S2Ti in P-3m1, neutral Ti vacancy defect, simulation box of 27 atoms
functional: GFN1-xTB (tight binding)
remark: doubtful: it relaxed to a cell whose proportions differ from the given one's by over 8%
near-Fermi-level density of states (DOS, window half-width ≈ 0.4 eV): 0.634 states/eV per atom

Ag2InGaSe4 in I-4
functional: PBEsol
V/N: 25.8 A^3/atom

Si3CGe2 in P3m1, (11-20) surface, 5.5 Å film
functional: PET-OMat-S (machine-learned potential)
specific surface energy: 0.69 J m-2

Mn2FeNi in P4mm, (110) surface, 3.5 Å film
functional: PBEsol
net spin moment: 2.75 Bohr magnetons per atom